Calculated properties

Crystal	Symmetry	Case	Method	Remark	Three-axis average of the transverse orbital MR at a field-mean free path product of 100 T nm [%]	Three-axis average of the transverse orbital MR at a field-mean free path product of 1000 T nm [%]	Longitudinal orbital magnetoresistance Δρ/ρ at Bℓ = 100 T nm, averaged over three axes [%]	Longitudinal orbital magnetoresistance Δρ/ρ at Bℓ = 1000 T nm, averaged over three axes [%]
Ir-In compound IrIn3	Pnma	r²SCAN meta-GGA geometry, axes labelled b, a, c from longest to shortest	r2SCAN + spin-orbit coupling + Boltzmann transport with a constant mean free path	not checked against measurements	3.9	90	1.8	30
GaNb2C MAX phase	-	at the r2SCAN equilibrium geometry	HSE06 + Boltzmann transport with a constant mean free path	not checked against measurements	0.97	26	0.51	12